Calculated properties

r2SCAN+rVV10 predicts that Ti₂SnS₅ (space group No. 11) has a net magnetic moment μ of 0.00 μ_B/atom. r2SCAN meta-GGA gives CsAgF2 (space group I4/mcm) a net magnetic moment μ of 0.00 μ_B/atom. DFT (PBE) gives CeMgAg (space group No. 189) a net magnetic moment μ of 0.00 μ_B/atom. r2SCAN meta-GGA predicts that V₅B₂Te (space group No. 140) has a net magnetic moment μ of 0.00 μ_B/atom. r2SCAN meta-GGA gives TiFe₄Al₈ (space group No. 139) a net magnetic moment μ of 0.45 μ_B/atom. r2SCAN meta-GGA predicts that ScRhBi (space group No. 190) has a net magnetic moment μ of 0.00 μ_B/atom. r2SCAN meta-GGA gives K3VO3S (space group P21/m) a net magnetic moment μ of 0.00 μ_B/atom. r2SCAN meta-GGA gives CeNi3Al6 (space group P6/mmm) a net magnetic moment μ of 0.03 μ_B/atom. vdW-DF-cx predicts that MgAl₂H₈ (space group No. 3) has a net magnetic moment μ of 0.00 μ_B/atom. r2SCAN+rVV10 predicts that Be₁₁C₄N₂ (space group No. 12) has a net magnetic moment μ of 0.00 μ_B/atom. r2SCAN+D4 predicts that As₈S₉Cl₂ (space group No. 8) has a net magnetic moment μ of 0.00 μ_B/atom. DFT (PBE) predicts that PbGeTeSe (space group Pmn21) has a net magnetic moment μ of 0.00 μ_B/atom. DFT (PBE) gives Cu₃TeS₃Cl (space group No. 160) a net magnetic moment μ of 0.00 μ_B/atom. r2SCAN meta-GGA predicts that Rb2Ba2Sr2W2O11 (space group C2) has a net magnetic moment μ of 0.00 μ_B/atom. r2SCAN meta-GGA predicts that EuAu (space group No. 63) has a net magnetic moment μ of 3.65 μ_B/atom. r2SCAN+U predicts that LiMgNiF₆ (space group No. 35) (remark: the magnetic order is undecided) has a net magnetic moment μ of 0.00 μ_B/atom. r2SCAN meta-GGA predicts that Ca₂Ni₃Zn₁₄ (space group No. 166) has a net magnetic moment μ of 0.00 μ_B/atom. r2SCAN meta-GGA gives YbIr₂Si₂ (space group No. 139) a net magnetic moment μ of 0.05 μ_B/atom. DFT (PBE) gives Na9(N3)I8 (space group P-31m) a net magnetic moment μ of 0.00 μ_B/atom. r2SCAN+U predicts that NaTlFe₂O₆ (space group No. 146) has a net magnetic moment μ of 0.80 μ_B/atom. r2SCAN meta-GGA predicts that LiAlSe2 (space group Pna21) has a net magnetic moment μ of 0.00 μ_B/atom. r2SCAN meta-GGA predicts that CsPdF₃ (space group No. 194) (remark: the magnetic order is undecided) has a net magnetic moment μ of 0.00 μ_B/atom. HSE06 hybrid DFT gives K₂TcO₄ (space group No. 139) a net magnetic moment μ of 0.00 μ_B/atom. r2SCAN meta-GGA predicts that LiLa(CO₃)₂ (space group No. 15) has a net magnetic moment μ of 0.00 μ_B/atom. r2SCAN+U predicts that MnClF (space group No. 31) has a net magnetic moment μ of 0.00 μ_B/atom. DFT (PBE) gives HF (space group No. 36) a net magnetic moment μ of 0.00 μ_B/atom. r2SCAN+rVV10 predicts that ZnCrS₂ (space group No. 24) has a net magnetic moment μ of 1.00 μ_B/atom. r2SCAN meta-GGA gives Cs4PbSn3 (space group Cc) a net magnetic moment μ of 0.00 μ_B/atom. r2SCAN meta-GGA predicts that orthorhombic SmTiO₃ (remark: 4f moments left out; the magnetic order is undecided) has a net magnetic moment μ of 0.20 μ_B/atom. DFT (PBE) gives KAgF₄ (space group No. 123) a net magnetic moment μ of 0.00 μ_B/atom. r2SCAN+U predicts that LiCrV₂O₄ (space group No. 15) (remark: the magnetic order is undecided) has a net magnetic moment μ of 0.00 μ_B/atom. DFT (PBE) predicts that Li₃YAs₂ (space group No. 164) has a net magnetic moment μ of 0.00 μ_B/atom.